OH on (110)-oriented tetragonal MoSi₂ with a mixed Mo/Si terminating layer / optB88-vdW//rev-vdW-DF2 (remark: the same calculation in rev-vdW-DF2 missed its lab check) / formation energy (reference species: H₂O(g), H₂(g)): -0.91 eV
amorphous mixed oxide of indium, gallium and zinc in the atomic proportions 1:2:1, Ga atom (neighbours O at 1.83, 1.84, 1.93, 1.96 and 2.20 Å; nearest metal Ga at 3.01 Å; 2.26 Å from the defect) at interstitial H (charge +1; as a hydroxyl; nearest metals Ga at 2.3 Å, Zn at 2.4 Å, Ga at 2.5 Å, Zn at 2.7 Å and Ga at 2.9 Å) / DFT (r2SCAN) (remark: such values missed their lab check; a learned potential made the glass) / ⁷¹Ga quadrupole coupling C_Q (eQV_zz/h): -11.7 MHz / EFG asymmetry parameter η: 0.83
gaseous AsH2(iPr), name: isopropylarsine / binary-encounter-Bethe (BEB) theory on Hartree-Fock orbitals with an ωB97M-V threshold (remark: not checked against measurements) / σ_ion (total, electron impact, 70 eV): 12.8 Å² / σ_ion (total, electron impact, 100 eV): 12.2 Å² / σ_ion (total, electron impact, 200 eV): 9.38 Å² / σ_ion (total, electron impact, 500 eV): 5.36 Å² / σ_ion (total, electron impact, 1000 eV): 3.21 Å²
ZrO₂ (polar orthorhombic Pca2₁) doped with Mg on 3.12% of the cation sublattice and charge-balanced by vacancies on 1.56% of O sites, Zr₃₁MgO₆₃ SQS (one configuration), (001) film, in-plane strain -2% biaxial, single domain, long axis labelled 1, polarization axis labelled 3 with its sense taken from the fluorite parent / DFT (r2SCAN) (remark: not checked against measurements; functionals disagree widely) / clamped-film piezoelectric coefficient d33,f along the film normal: -1.30 pm/V
gaseous Zr(NMe2)2, name: bis(dimethylamido)zirconium / PBE0-D3(BJ)//ωB97X-D3(BJ) (remark: not checked against measurements; a ground state's spin is unsure; not a one-electron transition, so may not be a spectrum's first strong band) / vertical ionisation energy (VIE): 5.56 eV
homogeneous gas reaction SiH(CH₃)₃ + SiH₂ → CH₃Si(CH₃)₂SiH₃ (bond insertion) / transition-state theory with Eckart tunneling on PW6B95-D3(BJ)//ωB97X-D3(BJ) (remark: the same calculation in ωB97M-V missed its lab check on rates; in ωB97M-V at 300 °C it's limited by collisions, so only an upper bound; a lower saddle may exist; overstated, as the saddle lies below the reactants; may be far slower at low pressure) / log₁₀ of the rate coefficient in cm³ molecule⁻¹ s⁻¹ at 100 °C in the high-pressure limit: -9.3 / log₁₀ of the rate coefficient in cm³ molecule⁻¹ s⁻¹ at 200 °C in the high-pressure limit: -9.3 / log₁₀ of the rate coefficient in cm³ molecule⁻¹ s⁻¹ at 300 °C in the high-pressure limit: -9.2 / log₁₀ of the rate coefficient in cm³ molecule⁻¹ s⁻¹ at 400 °C in the high-pressure limit: -9.2
polar orthorhombic (Pca21) ZrO2 with Al on 6.25% of the cation sites and compensating vacancies on 1.56% of the O sites, (111) film at +1% biaxial strain, one quasi-random Zr30Al2O63 cell, single domain, axis 1 the long one and 3 along the polarization as counted from fluorite / DFT-LDA (remark: not checked against measurements) / C11: 315 GPa / C22: 377 GPa / C33: 384 GPa / C23: 132 GPa / C13: 103 GPa / C12: 129 GPa
bare α-Al2O3(0001), ordered monolayer of the phosphonic acid C18H39O3P (R-PO(OH)2 → RPO3H* + H*, R = octadecyl, H* on a surface anion), 2.56 molecules per nm², 1 per cell / rev-vdW-DF2 (remark: not checked against measurements; protons moved, so the layer isn't quite the equation's product; includes a rearrangement of the surface) / reaction energy per molecule relative to the uncoated surface and gas-phase molecules (negative = favorable): -5.65 eV / monolayer formation energy per unit area from the uncoated surface and the gas (negative if favourable): -14.4 eV/nm²
phosphosilicate glass with one P to eight Si (modelled as Si32P4O74), reaction P-O + HF → P-F + H-O of one molecule with one P-O bond, at one 1.58 Å bond picked for a low transition state, with the attacked P bonded to 4 O, and the leaving O to 1 P and 1 Si at an angle of 137° to the bond, at the transition state / r²SCAN+rVV10 (remark: the glass is a bond-switching model; other bonds change too; the highest of 2 saddles; the H passes by way of another atom; a higher saddle may lie on the way) / net Bader charge of the phosphorus atom under attack: 3.77 e / QTAIM charge of the leaving O atom: -1.52 e / net atomic charge of the molecule's F from Bader analysis: -0.81 e / Bader charge of the transferred hydrogen: 0.68 e
the reaction BHCl2* → BCl2* + H* on Rh(111) / harmonic transition-state theory on RPBE//rev-vdW-DF2 / log10(k_f/s⁻¹) at 200 °C: 13.0 / log10(k_f/s⁻¹) at 300 °C: 13.1 / log10(k_f/s⁻¹) at 400 °C: 13.1 / lg(k_rev/s⁻¹) at 300 °C, site-normalised, unit coverages: 10.3 / log10 of the reactive sticking coefficient at 300 °C: 0.0
amorphous HfO2 with 6.7 F per nm², ligand transfer F* + SnCl4 → Cl* + SnFCl3, which hands Cl to a top Hf atom (originally bonded to 5 F and 1 O), 1.19 nm² cell / r²SCAN+rVV10 (remark: this method missed its lab check on barriers; a higher saddle may lie on the way; a lower path may exist; one patch of a glass that a learned potential made; the barrier may be largely the molecule's release from another site; the surface is metastable, as it has a lower form) / barrier height measured from the adsorbed state: 0.76 eV / transition-state energy relative to the separated reactants: -0.48 eV / reverse activation energy from the adsorbed products: 0.21 eV / overall barrier including desorption (largest rise from any state to a later one): 1.80 eV
the reaction SiClF2* → SiF2* + Cl* on Si-terminated TaSi2(10-12) / rev-vdW-DF2 (remark: this method missed its lab check) / activation energy from the adsorbed reactant: 0.22 eV
reaction SbH₂I(g) + e⁻ → SbH₂⁺(g) + I⁻(g) + e⁻ / r²SCAN-D4//ωB97X-D3(BJ) (remark: not checked against measurements) / thermochemical threshold at 0 K: 7.96 eV
AlHf in Cmcm, aluminum self-interstitial / DFT (PBEsol) (remark: the same calculation in r2SCAN missed its lab check on diffusion in compounds) / E_m (∥ a): 0.19 eV / Q_a (E_f + E_m), stoichiometric crystal at 300 °C: 3.29 eV / migration energy E_m (∥ b): 1.46 eV / E_f + E_m for diffusion along [010], stoichiometric crystal at 300 °C: 4.56 eV / E_m along c: 1.42 eV / Q∥c (formation plus migration), stoichiometric crystal at 300 °C: 4.51 eV
α-quartz SiO₂(0001) slab at a geminal hydroxyl coverage of 9.7 OH/nm², etch step (*O)2SiF2 + CH3F(g) → (*O)SiF3 + *OCH3 (CH3F breaking the Si-O back bond), 1.44 nm² supercell / HSE06-D3(BJ)//r²SCAN+rVV10 (remark: not checked against measurements) / adsorption energy E_ads before reaction (negative = exothermic): -0.40 eV / energy of reaction (infinitely separated reactants to product): 1.59 eV / reaction energy from separated reactants to product at the most favorable site found: 0.65 eV
zincblende indium monophosphide in F-43m, boron on the indium site, neutral charge state, defect density 1×10²⁰ cm⁻³ / HSE06 (partly with r²SCAN force constants) + T-matrix and Boltzmann transport (remark: the same calculation in r2SCAN missed its lab check) / ⟨τ_ph-def⁻¹⟩ at 0.5 THz: 0.072 ns⁻¹ / ⟨τ_ph-def⁻¹⟩ at 1 THz: 1.5 ns⁻¹ / ⟨τ_ph-def⁻¹⟩ at 1.5 THz: 11 ns⁻¹ / ⟨τ_ph-def⁻¹⟩ at 2 THz: 39 ns⁻¹ / ⟨τ_ph-def⁻¹⟩ at 3 THz: 61 ns⁻¹